Crystal	Space group	System	Method	Computed electronic gap between occupied and empty levels [eV]	M_tot per cell [Bohr magnetons]	Largest atomic spin magnetic moment [Bohr magnetons]
ReNCl4	I4	neutral Re vacancy, 24-atom cell	HSE06	0.956	1	0.688